Computed values

MnFe₃Co₂Ni₂ (Fmmm, orthorhombic), -1% biaxial strain in the (001) plane by LDA => N(E) within ~0.2 eV of E_F 1.170 states/eV per atom, spin polarization P close to the Fermi level -64.65 %, maximum local spin moment 3.054 μ_B
rutile tantalum dioxide (P4₂/mnm, tetragonal), at 3 GPa by PBEsol => N(E) within ~0.2 eV of E_F 0.400 states/eV per atom
WSi2 (P6/mmm) by WC => N(E) within ~0.2 eV of E_F 0.421 states/eV per atom, average Fermi velocity 7.823 10⁵ m/s
CoPt₂Al (P3m1, trigonal), at 10 GPa by PBE => N(E) within ~0.2 eV of E_F 0.948 states/eV per atom, average Fermi velocity 3.152 10⁵ m/s, spin polarization P close to the Fermi level -39.50 %, maximum local spin moment 1.115 μ_B
silicon carbide (SiC) (P6̄m2, hexagonal) by PBEsol => N(E) within ~0.2 eV of E_F 0.290 states/eV per atom, average Fermi velocity 10.73 10⁵ m/s, energy relative to the R3m phase 1236 meV atom⁻¹
AuAg₇InGa (Pm, monoclinic), on the lattice of AuAg7InSn by LDA => N(E) within ~0.2 eV of E_F 0.316 states/eV per atom
AuIn₂ (R3m, rhombohedral), +1.5% uniaxial strain along [0001] by PBE => N(E) within ~0.2 eV of E_F 0.437 states/eV per atom, average Fermi velocity 10.53 10⁵ m/s, ΔE vs. the undeformed cell 0.483 meV atom⁻¹, uniaxial stress (tension positive) 0.212 GPa
LaIr3Si2 (P6/mmm), -2% biaxial strain in the (0001) plane by PBE (remark: doubtful) => N(E) within ~0.2 eV of E_F 0.351 states/eV per atom
Ni4GeSi3 (Pm), -0.75% uniaxial strain along [001] by LDA => N(E) within ~0.2 eV of E_F 0.259 states/eV per atom, ΔE vs. the undeformed cell 0.355 meV atom⁻¹, uniaxial stress (tension positive) -1.244 GPa
Hf₂V₂CN₃ (C2/m, monoclinic) by r2SCAN => N(E) within ~0.2 eV of E_F 0.493 states/eV per atom
TaNbN2 (P-6m2) by revTPSS => N(E) within ~0.2 eV of E_F 0.180 states/eV per atom, average Fermi velocity 4.600 10⁵ m/s
IrPdNi2Si4 (Pm) by PBE => N(E) within ~0.2 eV of E_F 0.283 states/eV per atom